{"compound": "monoclinic Cu2ZnSiTeSe3", "space_group": "Cm", "method": "r2SCAN meta-GGA", "atomic volume [A^3/atom]": 22.4}
{"compound": "tetragonal Li2BaAl2O2N2", "space_group": "P4_2/m", "method": "r2SCAN meta-GGA", "net spin moment [μB/atom]": 0.00}
{"compound": "monoclinic GeSbO3(AsO4)", "space_group": "P2_1", "method": "G0W0 from r²SCAN (with r²SCAN's spin-orbit coupling added)", "calculated Eg^dir (G0W0+SOC) [eV]": 5.31, "calculated Eg,dir − Eg (G0W0+SOC) [eV]": 0.08}
{"compound": "trigonal PdPtIn2", "space_group": "P-3m1", "method": "r2SCAN meta-GGA", "net spin moment [μB/atom]": 0.00}
{"compound": "Sr2BeSi", "space_group": "R3m", "method": "r2SCAN meta-GGA", "bulk elastic modulus [GPa]": 30}
{"compound": "tetragonal TbTiSi", "space_group": "P4/nmm", "method": "r2SCAN meta-GGA", "bulk elastic modulus [GPa]": 93}
{"compound": "tetragonal Na14Li", "space_group": "P4_2/mnm", "method": "r2SCAN meta-GGA", "bulk elastic modulus [GPa]": 8}
{"compound": "tetragonal Ba2La3ZnS4", "space_group": "I4/mmm", "method": "r2SCAN meta-GGA", "bulk elastic modulus [GPa]": 55}
{"compound": "RbIn9As8Te2", "space_group": "I-4m2", "method": "r²SCAN+rVV10", "calculated bandgap [eV]": 0.20}
{"compound": "(011)-oriented orthorhombic silver aluminate surface", "method": "r2SCAN meta-GGA", "surface formation energy [J/m^2]": 1.26}
{"compound": "NiIrSn", "space_group": "P63/mmc", "system": "(11-20) surface", "method": "RPBE", "E_ads(H) from RPBE [eV]": -0.54}
{"compound": "In2TeSe2", "space_group": "R-3m", "method": "HSE06+D3", "calculated bandgap [eV]": 0.00}
{"compound": "monoclinic CsAuU2V2O12", "space_group": "Pc", "method": "r2SCAN meta-GGA", "density [g/cm3]": 5.66, "atomization energy per atom [eV per atom]": 5.91}
{"compound": "CoNi3P8", "space_group": "R-3", "system": "interstitial H", "method": "r2SCAN meta-GGA", "net cell magnetic moment change ΔM for one added H atom [Bohr magnetons]": 0.00}
{"compound": "EuB2O4", "space_group": "Pbcn", "system": "neutral B vacancy, B-rich", "method": "r2SCAN meta-GGA", "E_form [eV]": -0.03}
{"compound": "VMnP", "space_group": "Pnma", "system": "(210) surface", "method": "RPBE", "remark": "on (210), next to Mn and V", "dissociative adsorption barrier of gas-phase N2 (RPBE) [eV]": 0.74, "dissociation barrier of adsorbed N2 (RPBE) [eV]": 1.15, "ETS for N2 dissociation in RPBE [eV]": 0.74}